hexagonal Ta$_2$Co$_3$Be [P6$_3$/mmc] / r2SCAN / density 12.57 g/cm³ / energy above competing phases 77 meV/atom / cohesive energy 5.82 eV/atom / states at Fermi level 0.94 per eV per atom